RuAgSn4 [Fmmm], point defect Ag_Ru[0], 24-atom cell; revTPSS; mean density of states in a window of roughly ±0.4 eV centred on E_F 0.355 states/eV per atom